DFT-HSE06 gives N_O in a-InGaZnO4 (cooling rate 3 K/ps) (O site with Ga–O = 1.84 Å and In–O = 2.06, 2.12 Å before defect formation) (remark: a learned potential made the glass; not checked against measurements, and a related check on crystals missed; one site in one model) an energy change on filling the oxygen vacancy from ½N2 (charge 0 before and -1 after, Fermi level at the conduction band edge, negative if favourable) of 0.07 eV and an energy change on filling the oxygen vacancy from ½N2 (charge +2 before and -1 after, Fermi level at the conduction band edge, negative if favourable) of -0.06 eV.